Computed values

melt-quenched amorphous Al0.75Sr0.15La0.1O0.773N0.435 / r2SCAN+rVV10 (remark: a learned potential made the glass) / mass density ρm 3.79 g/cc
amorphous Ge31Sb21Se26.4Te21.6 / a learned potential / dens. 5.251 g/cc / total atomic number density 32.770 atoms/nm³ / average coordination 3.028
melt-quenched amorphous (B2O3)0.61(Al2O3)0.39 / r2SCAN+rVV10 (remark: a learned potential made the glass) / dens. 2.362 g/cc / elastic modulus (E) 60.815 GPa / avg. CN of cations 3.671 / bond length averaged over all bonds 1.588 angstrom / energy of formation ΔEf -2.766 eV/atom
melt-quenched amorphous Y0.69Si0.18La0.13O1.06N0.353 / r2SCAN+rVV10 (remark: a learned potential made the glass) / dens. 5.006 g/cc / elastic modulus (E) 100.634 GPa / avg. CN of cations 5.694 / bond length averaged over all bonds 2.260 angstrom / energy of formation ΔEf -3.116 eV/atom
melt-quenched amorphous Ge14Sb22Se64 (at.%) / r2SCAN+rVV10 (remark: a learned potential made the glass) / mass density ρm 4.68 g/cc
melt-quenched amorphous Ge19Si15Se66 (at.%) / a learned potential / dens. 3.548 g/cc / total atomic number density 30.468 atoms/nm³ / average coordination 2.665
melt-quenched amorphous As21Sb16Te13Se50 (at.%) / r2SCAN+rVV10 (remark: a learned potential made the glass) / mass density ρm 4.99 g/cc
melt-quenched amorphous SnO2–Ga2O3–In2O3 (69.3 mol% SnO2, 24.2 mol% Ga2O3, 6.5 mol% In2O3) / r2SCAN+rVV10 (remark: a learned potential made the glass) / dens. 6.276 g/cc / elastic modulus (E) 130.138 GPa / avg. CN of cations 5.470 / bond length averaged over all bonds 2.025 angstrom / energy of formation ΔEf -1.842 eV/atom
melt-quenched amorphous Ge20Se71S9 (at.%) / r2SCAN+rVV10 (remark: a learned potential made the glass) / dens. 4.004 g/cc / elastic modulus (E) 12.555 GPa / mean coordination number ⟨r⟩ 2.400 / bond length averaged over all bonds 2.351 angstrom / energy of formation ΔEf -0.104 eV/atom
melt-quenched amorphous (Ta2O5)0.523(Y2O3)0.279(HfO2)0.198 / r2SCAN+rVV10 (remark: a learned potential made the glass) / dens. 7.423 g/cc / elastic modulus (E) 112.236 GPa / avg. CN of cations 6.196 / bond length averaged over all bonds 2.107 angstrom / energy of formation ΔEf -3.373 eV/atom
a-Zr75Ti18Si7 (at.%) / r²SCAN (remark: a learned potential made the glass; some cells are partly ordered) / mass density ρm 6.10 g/cc
melt-quenched amorphous (SnO2)0.48(ZnO)0.37(GeO2)0.15 / r2SCAN+rVV10 (remark: a learned potential made the glass) / dens. 6.087 g/cc / elastic modulus (E) 111.288 GPa / avg. CN of cations 5.150 / bond length averaged over all bonds 2.011 angstrom / energy of formation ΔEf -1.703 eV/atom
amorphous Ta77Ga18Nb5 oxide / r2SCAN+rVV10 (remark: a learned potential made the glass) / dens. 6.860 g/cc / elastic modulus (E) 82.167 GPa / avg. CN of cations 5.417 / bond length averaged over all bonds 1.950 angstrom / energy of formation ΔEf -2.864 eV/atom
amorphous Zr69Si31 oxide / r2SCAN+rVV10 (remark: a learned potential made the glass) / dens. 4.539 g/cc / elastic modulus (E) 109.538 GPa / avg. CN of cations 5.665 / bond length averaged over all bonds 2.020 angstrom / energy of formation ΔEf -3.417 eV/atom
melt-quenched amorphous Ge6Si15Te25Se54 (at.%) / r2SCAN+rVV10 (remark: a learned potential made the glass) / dens. 4.247 g/cc / elastic modulus (E) 13.720 GPa / mean coordination number ⟨r⟩ 2.447 / bond length averaged over all bonds 2.425 angstrom / energy of formation ΔEf -0.179 eV/atom
amorphous Si55Ta45 oxide / a learned potential / dens. 4.301 g/cc / total atomic number density 63.035 atoms/nm³ / cation coordination number (average) 4.545